| Formula | Space group | System | Functional | Remark | Result |
|---|---|---|---|---|---|
| Sc2Pt3CuSi4 | #115 | - | vdW-DF3-opt2 | - | electronic DOS in a window of about ±0.4 eV centered on the Fermi energy 0.454 states/eV per atom |
| Nb3VCr2Co2 | #107 | - | r2SCAN meta-GGA | doubtful: a missing or small moment may come from starting with too little spin, or none | electronic DOS in a window of about ±0.4 eV centered on the Fermi energy 0.964 states/eV per atom; GH 57.87 GPa; E_VRH 159.6 GPa; energy of mixing ΔE_mix (reference states: V2CrCo and Nb2CrCo, both in space group P4/mmm) 45.41 meV/atom |
| ZrTi2N | #65 | neutral Zr vacancy defect, 36-atom simulation cell | DFT-LDA | - | electronic DOS in a window of about ±0.4 eV centered on the Fermi energy 0.715 states/eV per atom |
| A15 Nb3Ir | - | - | optB88-vdW | - | electronic DOS in a window of about ±0.4 eV centered on the Fermi energy 0.779 states/eV per atom |
| RhZn7 | #225 | neutral C in an interstitial position, 32-atom simulation cell | r2SCAN meta-GGA | - | electronic DOS in a window of about ±0.4 eV centered on the Fermi energy 0.282 states/eV per atom |
| Ti5Ta5Si6 | #38 | neutral Ti vacancy defect (8-fold site), 32-atom simulation cell | HSE06 hybrid DFT | - | electronic DOS in a window of about ±0.4 eV centered on the Fermi energy 0.506 states/eV per atom |
| diiron silicide (Fe2Si) | #164 | Cd replacing Si, substitution level 1/12 | r2SCAN meta-GGA | doubtful | electronic DOS in a window of about ±0.4 eV centered on the Fermi energy 0.566 states/eV per atom; near-EF spin polarization -9.36 %; M_tot per cell 37.25 μ_B; maximum site-projected spin moment 2.764 μ_B |
| MgMoPt6 | P4/mmm | neutral Mg-on-Pt antisite (next to 4 Mo and 8 Pt), 32-atom cell | TASK | - | electronic DOS in a window of about ±0.4 eV centered on the Fermi energy 0.550 states/eV per atom |
| CaIrAl4Si2 | #123 | Pb replacing Si, substitution level 1/8 | SG4 | - | electronic DOS in a window of about ±0.4 eV centered on the Fermi energy 0.232 states/eV per atom |
| MnCoPd6 | #123 | - | r2SCAN meta-GGA | - | electronic DOS in a window of about ±0.4 eV centered on the Fermi energy 0.771 states/eV per atom; near-EF spin polarization -34.01 %; maximum site-projected spin moment 4.228 μ_B |
| W3Si5C8 | #8 | - | HSE12s | - | electronic DOS in a window of about ±0.4 eV centered on the Fermi energy 0.149 states/eV per atom |
| WPt9Cu2 | #123 | - | HSE06 hybrid DFT | - | electronic DOS in a window of about ±0.4 eV centered on the Fermi energy 0.630 states/eV per atom |
| Au6Cu | #123 | - | HSEsol | - | electronic DOS in a window of about ±0.4 eV centered on the Fermi energy 0.216 states/eV per atom |
| UB2C | #166 | - | HSE03 | - | electronic DOS in a window of about ±0.4 eV centered on the Fermi energy 0.277 states/eV per atom; near-EF spin polarization 24.97 %; maximum site-projected spin moment 1.718 μ_B |
| SrNi2Zn3 | #63 | - | TM | - | electronic DOS in a window of about ±0.4 eV centered on the Fermi energy 0.535 states/eV per atom |
| PdGeTe | #198 | neutral Pd vacancy defect, 24-atom simulation cell | DFT (PBEsol) | - | electronic DOS in a window of about ±0.4 eV centered on the Fermi energy 0.355 states/eV per atom |